Computed values

- MgCdSeS (space group #7), superlattice with a 2 + 2 repeat: PBEsol mean interatomic distance between selenium and its 4 nearest neighbouring atoms 2.594 Å, mean interatomic distance between sulfur and its 4 nearest neighbouring atoms 2.494 Å
- CdMg3Se2S2 (space group Pm), 2 + 2 superlattice: r2SCAN mean interatomic distance between selenium and its 4 nearest neighbouring atoms 2.572 Å, mean interatomic distance between sulfur and its 4 nearest neighbouring atoms 2.497 Å